At the LAK on r2SCAN geometries level, cubic In2O3 (space group Ia-3) in which W replaces 3.12% of the In atoms (9.5×10²⁰ cm⁻³) (r2SCAN cell dimensions of the dopant-free crystal, periodic neutral dopants on 6-coordinate sites with O ligands, local point group 2, spin-orbit effects excluded) (remark: the same calculation in HSE06 missed its lab check; another form is close in energy, and other methods may prefer it) shows a calculated dopant-induced band-gap change ΔE_g between host-derived band edges of 0.070 eV.
At the rev-vdW-DF2 level, V grown pseudomorphically on Ni(110) (remark: the same calculation in r2SCAN+rVV10 missed its lab check on wetting) shows a ΔE_f (ML 1) per atom vs. unstrained bulk metal, negative for wetting of 0.01 eV and a Δγ = (E_ML/sub − E_sub − N E_bulk)/A of 0.02 J m-2.
At the LAK on r2SCAN geometries level, a Ga atom (bonded to 5 O at 1.88 to 2.02 Å) in amorphous InGaZnO4 of low density (5.53 g/cm³) (defect-free, quenched sample 8) (remark: such values missed their lab check; a learned potential made the glass) shows a nuclear quadrupole coupling constant C_Q of ⁷¹Ga of -13.6 MHz.
At the HSE06 on r2SCAN+rVV10 geometries level, a free-standing wurtzite (P6_3mc) AlN(0001) slab with 6 cation layers (2×2 in-plane cell, positive termination decorated with Cl⁻ and negative termination with H⁺, 2 of each per 33 Å²) (remark: not checked against measurements; sensitive to the arrangement of H; the k-mesh can miss a band edge) shows a depth of the bulk conduction band minimum below the vacuum level of the positive polar face of 1.14 eV and an electron affinity χ of the negatively poled surface, referenced to the bulk conduction band minimum of 2.24 eV.
According to r2SCAN-D4//ωB97X-D3(BJ), the gas-phase ion-pair formation e⁻ + ZnEt2(PMe3) → ZnEt(PMe3)⁺ + C2H5⁻ + e⁻ (remark: not checked against measurements) has a thermodynamic threshold energy at 0 K of 7.45 eV.
At the transition-state theory on r2SCAN+rVV10 level, the reaction O-[C5H13O2Si]* + Hf(OtBu)4 → O-Hf(OtBu)3* + [C5H13O2Si]OtBu (Hf(OtBu)4 = tetrakis(tert-butoxo)hafnium) at a full inhibitor layer of trimethoxy(propyl)silane (bound by Si(nPr)(OMe)3 + H* → SiC5H13O2* + CH4O; 2.8 per nm²), less one molecule per cell, on a-SiO2 slab with 4.1 surface OH per nm² (1.45 nm² slab cell, gas phase at 10 Pa) (remark: not checked against measurements; an unconfirmed saddle; crowded by its periodic images; one patch of a glass that a learned potential made; the slab has a lower form; with estimated vibrations) shows a lg(A/s⁻¹) for the forward reaction of the adsorbed reactant, T = 250 °C of 8.1 and a log10 of the forward rate constant from the adsorbed state (s⁻¹) at 250 °C of -14.3.
At the PBEsol on rescaled r2SCAN geometries level, a free-standing (110) nanofilm (thickness 1.75 nm) of Rh (metallic rhodium) (Fm-3m) (13 monolayers) (remark: functionals differ widely on its moments) shows an electronic density of states at the Fermi energy, N(E_F) of 1.36 states/(eV atom).
At the HSE06-D3(BJ)//r2SCAN+rVV10 level, the reaction O-H* + Hf(NMe2)4 → O-Hf(NMe2)3* + HNMe2 (Hf(NMe2)4 = tetrakis(dimethylamido)hafnium) at a full inhibitor layer of bis(dimethylamino)dimethylsilane (bound by SiMe2(NMe2)2 + H* → SiC4H12N* + C2H7N; 2.0 per nm²) on β-Si3N4(0001) with surface group densities of 6.0 nm⁻² (OH) and 6.0 nm⁻² (NH) (simulation cell cross-section 1.50 nm²) (remark: not checked against measurements; a higher saddle may lie on the way; from a constrained structure, not a true saddle; the slab has a lower form) shows an energy of the transition state with respect to the separated reactants of 1.78 eV, an activation energy E_a referenced to the adsorbed state of 2.45 eV and a transition-state energy difference between the inhibited and uninhibited surfaces (inhibited − uninhibited, each at its best site) of 2.78 eV.
According to PBEsol on r2SCAN+rVV10 geometries, a vacuum-separated Hf0.5Zr0.5O2 (011) slab containing 8 cation planes and constructed from the non-centrosymmetric orthorhombic structure (space group Pca2_1) (polar along c, Hf and Zr ordered in alternate layers, after adsorption of 1 HF on each face of the 37 Å² cell) (remark: not checked against measurements; includes the effect of the field from its faces' net charge; it may have no barrier to the lower form; only metastable) has a slab energy in excess of the bulk crystal and free HF at 0 K, divided by the total area of both surfaces of 0.639 J m-2 and a total energy referenced to the bulk monoclinic (P21/c) crystal and isolated HF molecules at T = 0 K of 242.0 meV per cation.
At the r2SCAN+rVV10 level, an isolated Cu adatom on 2 ML of pseudomorphic Pt on Ir(111) (remark: the added element's arrangement is assumed) shows a shortest distance to an Pt atom at the transition state of the lowest-barrier hop of 2.41 Å, an adatom height at the transition state of the easiest hop, relative to the clean surface's outermost atom of 1.93 Å, a q_Bader(TS), lowest-barrier hop of 0.41 e and a magnitude of the Hirshfeld atomic spin population N↑ − N↓ of the adatom at the easiest hop's saddle point of 0.00 Bohr magnetons.
At the rev-vdW-DF2 level, Ti(C6H6)(NH3)(a) → Ti(NH3)(a) + C6H6(a), TiN(100), N/Ti termination (remark: this method missed its lab check) shows an intrinsic activation energy of the surface step, from the adsorbed reactant of 1.68 eV.
At the ωB97M-V//ωB97X-D3(BJ) level, gaseous Si(OH) (name: hydroxosilicon) shows a Si(3p) character of the attached electron's orbital at the anion's equilibrium geometry of 89 %, an O(2p) character of the attached electron's orbital at the anion's equilibrium geometry of 8 % and an excess-electron orbital RMS radius (optimised anion) of 2.2 Å.
According to r2SCAN, Si on C's site at the coherent twin boundary on (111) in SiC (F-43m) (a rotation twin, charge 0) (remark: not checked against measurements) has an E_seg at the site nearest the fault plane, negative for binding of 0.002 eV, a minimum segregation energy among sites near the fault, negative if attractive of -0.025 eV and a Δγ per 1% of sites (dilute random solution estimate) of 0.9 mJ/m².
According to r2SCAN, InGaZnO4 in the R3m structure with 11.1% Al occupancy of the Zn positions (dopant density 1.4×10²¹ cm⁻³) (Ga and Zn ordered into separate layers, periodic impurities in the neutral charge state, lattice vectors from r2SCAN before doping, SOC off) (remark: not checked against measurements) has a height of the Fermi level above the conduction band bottom for rigid-band doping of the pure crystal to the same free-electron density of 1.338 eV and a Fermi-level density of states N(E_F) for the same number of electrons in rigid host bands of 2.1e+21 per eV per cm³.
At the r2SCAN + Kubo-Greenwood on PBEsol geometries level, random vacancies on the Al sublattice of Al3Zr (zirconium trialuminide) (I4/mmm) (D023 phase, concentration of 8% on the Al sublattice, or 5.8 per 100 total lattice sites, no thermal vibrations, isotropic average) (remark: not checked against measurements) shows a residual resistivity ρ_0 of 126 μΩ-cm and a ρ_res/c (c = defect concentration) of 22 μΩ cm per % of sites.
According to ωB97M-V without VV10//ωB97X-D3(BJ), gaseous Si(CH2Ph)F3 (name: (benzyl)trifluorosilane) (remark: not checked against measurements) has a mean static electronic polarisability of 15.2 Å³.
According to PBE0-D3(BJ)//ωB97X-D3(BJ), the gas-phase dissociation AlMe2(O2CH) → AlMe(O2CH) + CH3 (remark: not checked against measurements) has a D_0 of 3.55 eV.
At the PBEsol ΔSCF on r2SCAN+rVV10 geometries level, a C atom (bonded to 3 H, and to 3 Ru of the surface) of intact adsorbed CH3 on bare Ru(0001) (coverage 0.99 per nm²) (remark: not checked against measurements) shows a ΔE_B(C 1s) relative to C bound to 4 H in CH4(g), with the adsorbate-free work function φ added to the Fermi-referenced E_B of -1.44 eV.
According to r2SCAN, the 18 Ga atoms in amorphous In-Ga-Zn-O (In:Ga:Zn = 2:1:1) (pristine, quenched model 5) (remark: such values missed their lab check; a learned potential made the glass) has a site-averaged absolute value of C_Q for ⁷¹Ga (all Ga sites) of 15.9 MHz and a magnitude of the ⁷¹Ga quadrupole coupling constant C_Q averaged over the 17 atoms with 4 O nearest neighbors of 16.3 MHz.
At the optB88-vdW//rev-vdW-DF2 level, AlH(CH3)F adsorbed on the Al/Ir-terminated IrAl(110) surface (remark: the same calculation in rev-vdW-DF2 missed its lab check; a bond is so stretched that an adsorbate may be little more than its pieces) shows an adsorption energy (negative values indicate binding) of -3.09 eV and a formation energy w.r.t. Al(s) + CH4(g) + HF(g) + H2(g) of -3.61 eV.
According to ωB97M-V//ωB97X-D3(BJ), gaseous ZnCl(iPr-amd) (name: chloro(N,N'-diisopropylacetamidinato)zinc) (remark: not checked against measurements) has a vertical IP of 7.81 eV, an IP_ad of 7.60 eV, an AEA of 0.15 eV and a VDE of the anion of 1.39 eV.
According to r2SCAN-D4//ωB97X-D3(BJ), SiHFI⁺ formation from gas-phase SiHF2I (e⁻ + SiHF2I → SiHFI⁺ + F + 2e⁻) (remark: not checked against measurements) has a thermodynamic threshold energy at 0 K of 14.36 eV.
At the one-shot HSE06 on r2SCAN+rVV10 orbitals and geometries level, a freestanding (100)-oriented film of TiO2 in the α-PbO2 structure (Pbcn, 2 cation layers thick) (bare slab, Miller indices for a 4.5 × 5.5 × 4.9 Å cell) (remark: not checked against measurements; the film left that phase as it relaxed, and what it became depends on the search; the k-mesh can miss a band edge) shows an IP (average of both sides) of 8.93 eV.
According to r2SCAN+rVV10 with PBEsol's Born charges and ε∞, BaTiO3 in its perovskite form (stress-free R3m reference state, axes a_pc ≤ b_pc ≤ c_pc, monodomain at 0 K, fixed-strain boundary conditions) (remark: this method missed its lab check; the cell is polar, so this may be a frozen ferroelectric's response) has a minimum eigenvalue of the total (electronic + ionic) dielectric tensor of 29.2, a middle eigenvalue of the static dielectric tensor of 58.3 and an ε_static (largest eigenvalue) of 59.2.
According to r2SCAN, a Ga atom (neighbours O at 1.82, 1.86, 1.89, 2.02 and 2.14 Å; nearest metal Zn at 3.01 Å) in amorphous In-Ga-Zn oxide (In:Ga:Zn = 1:2:1) (defect-free, quenched sample 3) (remark: not checked against measurements; a learned potential made the glass) has a Ga 1s binding energy shift in the initial-state approximation, relative to the Ga mean in the pristine film of 0.32 eV.
According to rev-vdW-DF2, the decomposition of adsorbed SiH2 to adsorbed SiH and adsorbed H on the silicon-terminated (10-11) face of hexagonal MoSi2 (remark: this method missed its lab check; no saddle was found on the path) has an E_a along the proposed path (from the adsorbed reactant) of 0.01 eV.
At the DD-RSH-CAM level, the Pt_i defect in B-tantalum(V) oxide (remark: not converged with the cell's size; a lower state may be missing; spin-orbit coupling matters here, and is left out; less sure for a partly filled d or f shell; an unsure finite-size correction; a charge may not be stable; the carriers may be the host's own; this method missed its lab check) shows a (6+/5+) level relative to the valence band maximum of 0.86 eV and a (6+/5+) level's depth below the conduction band minimum of 4.79 eV.
According to HSE06, tetragonal (P42/nmc) ZrO2 with Y on 3.12% of the cation sites and Ta on 3.12% of the cation sites (stress-free, one quasi-random Zr30YTaO64 cell) (remark: not checked against measurements) has a pseudocubic lattice parameter, shortest axis of 5.078 Å, an intermediate pseudo-cubic cell parameter of 5.082 Å and a longest pseudocubic lattice parameter of 5.210 Å.
According to r2SCAN+rVV10, the reaction SiH2Cl2(g) → SiHCl2* + H* (dissociative adsorption) at the two atoms of one dimer (bare Si and bare Si) on clean Si(001)-2×1 with a single P atom immediately beneath the site (periodic surface cell, 2.36 nm²) has a Si-Si bond length of the newly formed bond in the product of 2.33 Å and a bond distance of the new H-Si bond in the product state of 1.49 Å.
At the harmonic transition-state theory on r2SCAN+rVV10//rev-vdW-DF2 level, MoO(NH)(OH)Cl(ad) → Mo(NH)(OH)Cl(ad) + O(ad) on β-Mo2N(001) (Mo/N-terminated) (remark: the same calculation in rev-vdW-DF2 missed its lab check on barriers; the program warned about an electronic state) shows a log10(k_1/s⁻¹), forward step, T = 200 °C of -4.0, a log10(k_1/s⁻¹), forward step, T = 300 °C of -0.9, a log10(k_1/s⁻¹), forward step, T = 400 °C of 1.3 and a base-10 logarithm of the per-site reverse rate constant in s⁻¹ at 300 °C and unit coverages of 6.7.
According to rev-vdW-DF2//r2SCAN+rVV10, HCHO/a-HfO2 with 6.7 surface OH groups per nm² (coverage 0.84 per nm², reacted: CH3O2 (with OH from the surface, on Hf)) (remark: not checked against measurements; one small patch, and a learned potential made the glass; other products may be lower) has a reactive adsorption energy E_ads vs. gas-phase adsorbate (more negative = stronger binding) of -0.99 eV.
According to r2SCAN, zinc-doped GaAs (F-43m) with a dopant concentration of 8.1×10²⁰ atoms/cm³ (3.7% of the gallium replaced) (periodic arrangement of neutral dopant atoms, cell size and shape as in the undoped r2SCAN bulk) (remark: not checked against measurements) has a calculated band gap change due to dopant-induced lattice strain alone of 0.011 eV.